Computed values

Formula & Theory & Remark & Substitutional Ge energy relative to the most stable Ge site there [eV] & Energy of the Ge_Mo–v_Mo pair above the most favourable Ge configuration there [eV] \\
\hline
Ge lattice diffusion in bcc Mo & RPBE & the same calculation in r2SCAN missed its lab check & 0.00 & 2.41 \\